DFT results

otherwise H-covered Ge(110), reaction Ga(C2H5)3(g) → Ga(C2H5)2* + C2H5* (dissociative adsorption) at two bonded surface atoms (bare Ge and bare Ge), 1.36 nm² cell by rev-vdW-DF2//r2SCAN+rVV10 (remark: not checked against measurements) => adsorption energy prior to reaction, negative for binding -0.70 eV, reaction energy ΔE, separated reactants → product -1.76 eV
α-cristobalite SiO2(101) with 4.9 single silanols per nm², reaction O-SiH2(NMe2)* + O3 → O-SiH(NMe2)(OOOH)* (oxidant's insertion; following O-H* + SiH2(NMe2)2 → O-SiH2(NMe2)* + HNMe2; the grafted Si is bonded to one O of the surface), 1.63 nm² cell by HSE06-D3(BJ)//r2SCAN+rVV10 (remark: not checked against measurements) => adsorption energy prior to reaction, negative for binding -0.17 eV, reaction energy ΔE, separated reactants → product -3.73 eV
Si(100)-2×1 slab with the dangling bond of every dimer atom saturated by one H, reaction Si-H* + Cu(hfac)(vtms) → Si-Cu(vtms)* + Hhfac (ligand exchange on a hydrogen-ended surface; vtms = vinyltrimethylsilane), computational cell spanning 1.18 nm^2 by r2SCAN+rVV10 (remark: not checked against measurements) => adsorption energy prior to reaction (negative values indicate binding) -0.81 eV, ΔE from infinitely separated reactants to infinitely separated products 0.81 eV, E_rxn at the preferred site among those considered (non-interacting reactants to non-interacting products) 0.73 eV, reaction energy from isolated reactants to adsorbed products (before desorption) 0.06 eV, energy required to desorb the gaseous product 0.75 eV
bare α-Al2O3(0001), reaction BCl3 → BCl2* + Cl* (dissociative adsorption), 1.37 nm² cell by rev-vdW-DF2//r2SCAN+rVV10 (remark: not checked against measurements) => adsorption energy prior to reaction, negative for binding -1.94 eV
β-Si3N4(0001) surface with 6.0 NH2/nm² and 6.0 NH/nm², reaction N-Zr(C5H5)(NMe2)2* + N2H4 → N-Zr(C5H5)(NMe2)(NHNH2)* + HNMe2 (co-reactant's ligand exchange; following N-H* + ZrCp(NMe2)3 → N-Zr(C5H5)(NMe2)2* + HNMe2; the grafted Zr is bonded to one NH of the surface), computational cell spanning 1.50 nm^2 by r2SCAN+rVV10 (remark: not checked against measurements) => adsorption energy prior to reaction (negative values indicate binding) -0.54 eV, ΔE from infinitely separated reactants to infinitely separated products 0.02 eV, E_rxn at the preferred site among those considered (non-interacting reactants to non-interacting products) -0.50 eV, reaction energy from isolated reactants to adsorbed products (before desorption) -0.15 eV, energy required to desorb the gaseous product 0.17 eV
H-covered GaN(0001)-(2×2) surface with N adatoms, reaction NH2(g) + H* → NH3(g) (abstraction by a radical) at a surface N adatom, 1.05 nm² simulation cell by HSE06-D3(BJ)//r2SCAN+rVV10 (remark: not checked against measurements; the surface has already gained unpaired spins) => adsorption energy prior to reaction, negative for binding -1.69 eV
otherwise clean InN(10-10) surface, reaction Ga(C2H5)3(g) + NH2* → NH(Ga(C2H5)2)* + C2H6(g) (exchange with a surface group; the two bonds swap partners) at a surface In atom, with an H-terminated N neighbour, 1.61 nm² supercell by rev-vdW-DF2//r2SCAN+rVV10 (remark: not checked against measurements; the surface rearranged as it relaxed) => adsorption energy prior to reaction, negative for binding -1.49 eV
Si0.5Ge0.5(100)-(2×1), with one Cl on each dimer atom, etch step Cl(g) → Cl (on its neighbour Si), with none of the surface's bonds parted (the first reaction of Cl• near the Si-Si back bond of (*Ge)(*GeCl)(*Si)SiCl), 1.22 nm² cell by HSE06-D3(BJ)//r2SCAN+rVV10 with a ωB97M-V cluster correction (remark: not checked against measurements; one random arrangement of the alloy; without the halogen atom's spin-orbit coupling) => pre-reaction adsorption energy, negative for a bound state -0.20 eV
otherwise clean AlN(10-10) surface, reaction B(C2H5)3(g) + NH2* → NH(B(C2H5)2)* + C2H6(g) (exchange with a surface group; the two bonds swap partners) at a surface Al atom, a neighbouring N is H-terminated, 1.23 nm² supercell by rev-vdW-DF2//r2SCAN+rVV10 (remark: not checked against measurements) => adsorption energy prior to reaction (negative values indicate binding) -1.76 eV, ΔE from infinitely separated reactants to infinitely separated products -1.74 eV, reaction energy from isolated reactants to adsorbed products (before desorption) -2.18 eV, energy required to desorb the gaseous product 0.44 eV
amorphous Ta2O5 with 4.7 OH per nm², etch step *Ta + *OH + HF(g) → *Ta-F + H2O(g) (HF turning OH into H2O), at a site with one Ta that starts bonded to O at 1.90, O at 1.90, O at 1.90, O at 2.04, O at 2.09 and O at 2.10 Å, 1.27 nm² cell by RPBE//r2SCAN+rVV10 (remark: not checked against measurements; one patch of a glass that a learned potential made; other bonds change too; the surface is metastable, as it has a lower form) => pre-reaction adsorption energy (negative = favorable) -0.70 eV
clean (110) surface of GaSb, reaction PH3(g) → PH2* + H* (dissociative adsorption; PH2 goes to the Ga atom and H to the Sb atom) at two bonded surface atoms (bare Ga and bare Sb), 1.58 nm² simulation cell by rev-vdW-DF2//r2SCAN+rVV10 (remark: not checked against measurements) => adsorption energy prior to reaction, negative for binding -0.63 eV, reaction energy ΔE, separated reactants → product 0.05 eV, reaction energy at the most stable site found, from separated reactants to product -0.29 eV
LiF(100) facet, ligand transfer F* + SiBr(CH3)3 → Br* + SiF(CH3)3, which hands Br to a top Li atom (originally bonded to 5 F), in-plane supercell area: 1.18 nm2 by r2SCAN+rVV10 (remark: not checked against measurements) => pre-reaction adsorption energy, negative for a bound state -0.33 eV, reaction energy from the separated reactants to the adsorbed products, before desorption 0.27 eV, reaction energy from the separated reactants to the separated products, in the surface's lowest form found -0.10 eV
HfF4(100) facet, ligand transfer F* + Zn(C2H5)2 → C2H5* + ZnF(C2H5), which hands C2H5 to a top Hf atom (originally bonded to 6 F), in-plane supercell area: 1.52 nm2 by HSE06-D3(BJ)//r2SCAN+rVV10 (remark: not checked against measurements) => pre-reaction adsorption energy, negative for a bound state -0.79 eV, ΔEr from isolated reactants to desorbed products 0.87 eV, reaction energy from the separated reactants to the adsorbed products, before desorption -1.03 eV, energy change on desorption of the gaseous product 1.89 eV